First-principles data

reaction tmm* → CH2C(CH)CH2* + H* on N-terminated ε-TaN(10-11), tmm: trimethylenemethane
functional: rev-vdW-DF2
remark: this method missed its lab check
transition-state energy relative to the adsorbed reactant: 0.90 eV

CHCO* dissociation to CHC* + O* at the (110) surface of molybdenum
functional: rev-vdW-DF2
remark: this method missed its lab check
transition-state energy relative to the adsorbed reactant: 0.73 eV

underdense amorphous InGaZnO$_{4}$ of density 5.24 g/cm³, O atom (bonded to 1 In, 1 Ga and 2 Zn; 2.81 Å from the defect) at an O vacancy holding one H (charge +1; as H on metal; the missing O was bonded to 1 In, 2 Ga and 1 Zn; nearest metals Ga at 2.0 Å, Ga at 2.0 Å, Zn at 2.1 Å, In at 2.4 Å and Zn at 3.7 Å)
functional: r2SCAN
remark: not checked against measurements; a learned potential made the glass; the structure isn't a minimum in HSE06; without the cell's charged background, about 0.2 eV higher per unit of positive charge; with the core hole its sign may differ
initial-state chemical shift of the O 1s binding energy from its mean in the defect-free film: 0.60 eV
initial-state O 1s core-level binding energy shift relative to the same atom in the defect-free structure: 0.30 eV

reactant complex for HF + cyclo[OSiH$_{2}$OSiH$_{2}$] → HOSiH$_{2}$OSiH$_{2}$F in the gas phase, singlet; second reactant: a molecular model of a siloxane ring of two Si; surface modeled: silica
functional: ωB97X-D3(BJ)
Si–F distance (bond formed in the reaction): 3.99 Å
Mayer bond index of the Si-F bond that the reaction creates: 0.00

surface dissociation step CH$_{3}$CH* + * → CH$_{2}$CH* + H* on Al/Sc-terminated Al$_{3}$Sc(111)
functional: r²SCAN+rVV10//rev-vdW-DF2
remark: the same calculation in rev-vdW-DF2 missed its lab check
transition-state energy relative to the adsorbed reactant: 1.16 eV

silicon nitride wet-etch step in which water, aided by H$_{3}$PO$_{4}$, cleaves the Si-N bond of the model cluster Si(NH$_{2}$)(OH)$_{2}$-N(SiH$_{3}$)$_{2}$ in aqueous solution, 1 M etchant, 3 more waters treated explicitly, associative channel
functional: LC-ωPBE-D3(BJ)/SMD//B3LYP-D4
remark: this method missed its lab check; the change with temperature is unreliable; ωB97M-V's Si-N barriers are far below those from measured etch rates
log10 of the per-bond transition state theory rate in s⁻¹ at 80 °C in 1 M etchant: 8.7
log10 of the per-bond transition state theory rate in s⁻¹ at 160 °C in 1 M etchant: 7.5

amorphous In-Ga-O with In:Ga = 1:1, O atom (bonded to 1 In and 2 Ga; 2.73 Å from the defect) at an O vacancy holding two H (charge +2; as one H on metal and a hydroxyl; the missing O was bonded to 1 In and 2 Ga; nearest metals Ga at 1.8 Å, Ga at 1.9 Å, In at 2.4 Å, Ga at 3.4 Å and In at 3.8 Å)
functional: r2SCAN
remark: such values missed their lab check; a learned potential made the glass
¹⁷O C_Q: 4.18 MHz
asymmetry parameter η of the electric field gradient tensor: 0.56

As replacing Si at the (103)[010] STGB in C11b MoSi$_{2}$, solute concentration at the boundary of 1 atom/0.99 nm²
functional: PBEsol
remark: not checked against measurements
free-surface minus interface segregation energy per solute atom (Rice-Wang, negative = embrittling), with the most stable site on either fracture surface: -1.24 eV